Q: What does PBEsol ΔSCF on r²SCAN+rVV10 geometries give for a Cl atom (bonded to Ta; Cl-Ta 2.32 Å) of intact adsorbed TaCl5 on bare monoclinic HfO2(-111) (coverage 0.76 per nm²) (remark: not checked against measurements)?
A: The Cl 2p3/2 BE shift from the 5-atom average of Cl bonded to Ta in gas-phase TaCl5 is -2.14 eV.

Q: What does HSE06 ΔSCF on r²SCAN+rVV10 geometries give for a Cl atom (in Cl3H2NTa; bonded to Ta; one of 3 alike) of the adsorbed product of the step N-TaCl4* + NH3 → N-TaCl3(NH2)* + HCl (earlier: TaCl5 binds at N-H and loses Cl as HCl) on β-Si3N4(0001) (6.0 NH2/nm², 6.0 NH/nm²) (coverage 0.67 per nm²) (remark: not checked against measurements; the product may have lower forms)?
A: The Cl 2p3/2 BE shift from the 5-atom average of Cl bonded to Ta in gas-phase TaCl5 is -3.54 eV.

Q: What does r²SCAN ΔSCF on r²SCAN+rVV10 geometries give for a Cl atom (bonded to Mo, and to Ir of the surface; Cl-Mo 2.64 Å, Cl-surface Ir 2.43 Å) of intact adsorbed MoOCl4 on O-covered Ir(111) (0.25 ML, fcc sites, 2×2) (coverage 0.98 per nm²) (remark: not checked against measurements; at best metastable, as a reacted form is lower)?
A: The Cl 2p3/2 binding energy shift relative to Cl bonded to Mo in gas-phase MoOCl4 (work function of the adsorbate-free surface added) is -2.27 eV, the Cl 2p3/2 BE shift, initial-state part (adsorbate-free surface WF added, reference: Cl bonded to Mo in gas-phase MoOCl4) is 0.12 eV and the electronic relaxation part of the work-function-corrected chlorine 2p3/2 XPS shift vs. Cl attached to Mo in MoOCl4 vapour (Φ of the adsorbate-free surface added) is -2.39 eV.

Task: estimate the r²SCAN ΔSCF on r²SCAN+rVV10 geometries result for a Cl atom (bonded to Si) of intact adsorbed SiMeCl3 on bare Ru(0001) (coverage 0.99 per nm²) (remark: not checked against measurements; at best metastable, as a reacted form is lower; the hole is probably overscreened in this small cell; a charge-transfer final state, so the main line may lie higher).
Answer: core-level Cl 2p3/2 binding-energy shift (relative to Cl bonded to Si in gaseous SiMeCl3, after adding the adsorbate-free surface's work function) -0.50 eV and final-state (screening) part of the Cl 2p3/2 shift (relative to Cl bonded to Si in gaseous SiMeCl3, after adding the adsorbate-free surface's work function) -1.79 eV

Q: What does r²SCAN ΔSCF on r²SCAN+rVV10 geometries give for a Cl atom (bonded to Hf, and to C of the surface) of intact adsorbed HfCl4 on bare diamond(100), with symmetric dimers (2×1) (coverage 0.99 per nm²) (remark: not checked against measurements; a lower magnetic state wasn't used)?
A: The EB(Cl 2p3/2) − EB(Cl 2p3/2, Cl bonded to Hf in HfCl4 gas) is -0.33 eV, the initial-state term of ΔEB(Cl 2p3/2) relative to Cl attached to Hf in HfCl4 gas is 1.44 eV and the electronic relaxation part of the chlorine 2p3/2 XPS shift, referenced to Cl attached to Hf in HfCl4 vapour is -1.77 eV.

Task: estimate the RPBE ΔSCF on r²SCAN+rVV10 geometries result for a Cl atom (in Cl3Si; bonded to Si; one of 2 alike) of reacted SiCl4 (split into Cl3Si (on Pd) and Cl (on Pd)) on Pd(111) (clean surface) (coverage 0.95 per nm²) (remark: not checked against measurements; other products may be lower).
Answer: Cl 2p3/2 binding energy shift relative to Cl bonded to Si in gas-phase SiCl4 (work function of the adsorbate-free surface added) -3.21 eV

Task: estimate the PBEsol ΔSCF on r²SCAN+rVV10 geometries result for a Cl atom (bonded to Ta; Cl-Ta 2.25 Å) of intact adsorbed TaCl5 on a-SiO2 (4.1 Si-CH3/nm²) (coverage 0.69 per nm²) (remark: not checked against measurements; one small patch, and a learned potential made the glass).
Answer: Cl 2p3/2 BE shift from the 5-atom average of Cl bonded to Ta in gas-phase TaCl5 -1.14 eV

Task: estimate the r²SCAN ΔSCF on r²SCAN+rVV10 geometries result for a Cl atom (in Cl2Si; bonded to Si; one of 2 alike) of reacted SiCl2 (turned into Cl2HOSi (with OH from the slab, on Si)) on OH/H-terminated Si(100)-(2×1) (one of each per dimer, all OH on the same side of the dimer row) (coverage 0.85 per nm²) (remark: not checked against measurements; the surface is metastable, as it has a lower form; other products may be lower).
Answer: EB(Cl 2p3/2) − EB(Cl 2p3/2, Cl bonded to Si in SiCl2 gas) -1.97 eV, initial-state term of ΔEB(Cl 2p3/2) relative to Cl attached to Si in SiCl2 gas -0.60 eV and electronic relaxation part of the chlorine 2p3/2 XPS shift, referenced to Cl attached to Si in SiCl2 vapour -1.37 eV

Task: estimate the PBEsol ΔSCF on r²SCAN+rVV10 geometries result for a Cl atom (in ClH2Si; bonded to Si) of the adsorbed product of the step SiH2Cl2 → SiH2Cl* + Cl* on Cu(110) (clean surface) (coverage 0.93 per nm²) (remark: not checked against measurements; the product may have lower forms).
Answer: Cl 2p3/2 binding energy shift relative to Cl bonded to Si in gas-phase SiH2Cl2 (work function of the adsorbate-free surface added) -2.95 eV

Q: What does r²SCAN ΔSCF on r²SCAN+rVV10 geometries give for a Cl atom (in CH3AlCl; bonded to Al, and to Zr of the surface) of the adsorbed product of the step O-H* + AlMe2Cl → O-AlMeCl* + CH4 on hydroxylated monoclinic ZrO2(-111), with 4.5 bridging OH per nm² (coverage 0.75 per nm²) (remark: not checked against measurements; the product may have lower forms)?
A: The ΔEB(Cl 2p3/2) relative to gaseous Me2AlCl, Cl bonded to Al is -1.34 eV, the initial-state part of the Cl 2p3/2 shift (relative to Cl bonded to Al in gaseous AlMe2Cl) is 0.06 eV and the final-state (screening) part of the Cl 2p3/2 shift (relative to Cl bonded to Al in gaseous AlMe2Cl) is -1.40 eV.

Task: estimate the r²SCAN ΔSCF on r²SCAN+rVV10 geometries result for a Cl atom (bonded to Si, and to Ta of the surface; Cl-Si 2.50 Å, Cl-surface Ta 2.52 Å; one of 3 alike) of intact adsorbed Si2Cl6 on distorted, bare (100) slab of cubic TaN (coverage 0.65 per nm²) (remark: not checked against measurements; the thin slab distorts; the surface is metastable, as it has a lower form; partly dissociated, with a bond stretched by over 18%; the slab is probably too thin, so it may be 0.4 eV off).
Answer: Cl 2p3/2 binding energy shift relative to Cl bonded to Si in gas-phase Si2Cl6 (work function of the adsorbate-free surface added) -4.12 eV, Cl 2p3/2 BE shift, initial-state part (adsorbate-free surface WF added, reference: Cl bonded to Si in gas-phase Si2Cl6) -1.58 eV and electronic relaxation part of the work-function-corrected chlorine 2p3/2 XPS shift vs. Cl attached to Si in Si2Cl6 vapour (Φ of the adsorbate-free surface added) -2.54 eV

Q: What does r²SCAN ΔSCF on r²SCAN+rVV10 geometries give for a Cl atom (bonded to 3 Ta of the surface) of reacted ClF3 (split into Cl (on Ta) and 3 × F (on Ta)) on bare Ta(110) (coverage 0.81 per nm²) (remark: not checked against measurements; other products may be lower)?
A: The shift in Cl 2p3/2 core ionisation energy (binding energy plus adsorbate-free surface work function) relative to chlorine attached to 3 F in ClF3 gas is -8.23 eV, the chlorine 2p3/2 chemical shift (initial-state part, relative to chlorine bonded to 3 F in ClF3 vapour, after adding the work function of the surface without adsorbates) is -4.45 eV and the final-state (FS) term of the Cl 2p3/2 CLS (ref. Cl bound to 3 F in ClF3 gas, adsorbate-free surface WF added) is -3.78 eV.